Q: What does SevenNet-0 (machine-learned potential) give for Ba3As3P3N8O6 (P1)?
A: The ΔH_f is -1.24 eV/atom.